The (010) surface of Ti6CCl14 [Cmce] was studied in r²SCAN, where its adsorption energy of the undissociated H2 molecule with the r²SCAN meta-GGA equals -0.17 eV.
Within r²SCAN, the (010) surface of orthorhombic CuInS2 (copper indium sulfide) [Pna21] is found to have an adsorption energy of the undissociated H2 molecule with the r²SCAN meta-GGA of -0.06 eV.
Within r²SCAN, the (100) surface of orthorhombic Ta2O5 (tantalum oxide) [Pnma] is found to have an adsorption energy of the undissociated H2 molecule with the r²SCAN meta-GGA of -0.14 eV.
Within r²SCAN, the (2-1-11) surface of Ba6OSe2F6 [P-31m] is found to have an adsorption energy of the undissociated H2 molecule with the r²SCAN meta-GGA of -0.06 eV.
monoclinic La3OSi2 (110) [C2/c] was studied in r²SCAN, where its adsorption energy of the undissociated H2 molecule with the r²SCAN meta-GGA equals -0.14 eV.
Within r²SCAN, the (001) surface of monoclinic CoNi3Ge4 (cobalt nickel germanide) [Pm] is found to have an adsorption energy of the undissociated H2 molecule with the r²SCAN meta-GGA of -0.14 eV.
cubic CoSbSe (100) [P213] was studied in r²SCAN, where its adsorption energy of the undissociated H2 molecule with the r²SCAN meta-GGA equals -0.47 eV.
Within r²SCAN, the (001) surface of tetragonal Ca4Tc5O20 (calcium technetium oxide) [I41/a] is found to have an adsorption energy of the undissociated H2 molecule with the r²SCAN meta-GGA of -0.10 eV.
The (01-12) surface of rhombohedral BaW6O12 (barium tungsten oxide) [R-3] was studied in r²SCAN, where its adsorption energy of the undissociated H2 molecule with the r²SCAN meta-GGA equals -0.26 eV.
Within r²SCAN, the (100) surface of Na3SrNb4O12 [Im-3] is found to have an adsorption energy of the undissociated H2 molecule with the r²SCAN meta-GGA of -0.15 eV.
The (01-12) surface of rhombohedral BiScO2 (bismuth scandium oxide) [R-3m] was studied in r²SCAN, where its adsorption energy of the undissociated H2 molecule with the r²SCAN meta-GGA equals -0.10 eV.
The (110) surface of Rh2Cu2Zn2Ge [I4/mmm] was studied in r²SCAN, where its adsorption energy of the undissociated H2 molecule with the r²SCAN meta-GGA equals -0.47 eV.